First-principles data

Calculations on double perovskite Ca2ScNbO6 with r²SCANh yield a volume per atom of 12.1 Å^3/atom.

Calculations on Li6Si2O7 (space group P-421m) with HSE yield a calculated min. direct gap of 6.94 eV.

With r²SCAN, we obtain for Co1 Mg1 Zn1(010) (space group #74) a surface energy γ of 1.63 J/m^2.

With r²SCAN, we obtain for Gd5 O12 Ru2 (space group #12) (remark: without scattering by spins) a κ_L along a at 300 K (BTE, r2SCAN) of 8.92 W m-1 K-1, a phonon thermal conductivity along b at 300 K from r²SCAN Boltzmann transport calculations of 11.51 W m-1 K-1, a c-axis lattice thermal conductivity at 300 K from the Boltzmann transport equation with r2SCAN of 8.10 W m-1 K-1, a mean κ_lat at 300 K with no phonon–isotope scattering (r2SCAN phonon BTE) of 9.68 W m-1 K-1 and a LTC in the direction of easiest heat flow at 300 K from the phonon Boltzmann equation at the r2SCAN level of 11.51 W m-1 K-1.

With r²SCAN, we obtain for SrZn2N2 (space group P-3m1) a net magnetic moment μ of 0.00 Bohr magnetons per atom.

With r²SCAN+rVV10, we obtain for Cs1 Sb2 Tl4 (space group #166) a bulk modulus K of 18 GPa.

Calculations on As1 Br6 Hg1 Rb2 (space group #225) with r²SCAN+rVV10 yield a volume per atom of 33.2 Å^3/atom.

With rev-vdW-DF2, we obtain for S2N2 (space group P21/c) a net magnetic moment μ of 0.00 Bohr magnetons per atom.

With r²SCAN, we obtain for alpha-AlF3(01-12) (remark: may be polar) a surface energy γ of 2.73 J/m^2.

With r²SCAN, we obtain for ordered ZnTe0.25S0.75 (space group #215) an effective mass of electrons of 0.20 m₀.

With r²SCAN+U, we obtain for Li1 Ni1 O4 P1 (space group #63) a net magnetic moment μ of 0.00 Bohr magnetons per atom.

With r²SCAN, we obtain for Al12 Pd7 Y2 (space group #174) a volume per atom of 16.6 Å^3/atom.